Computed values

HfRu<sub>2</sub>Si<sub>2</sub> (space group I4/mmm)
functional: r²SCAN
D<sub>calc</sub>: 9.47 g/cc
decomposition energy (negative if stable): 81 meV atom⁻¹
E<sub>coh</sub> per atom: 6.44 eV atom⁻¹
N(E<sub>F</sub>): 0.29 per eV per atom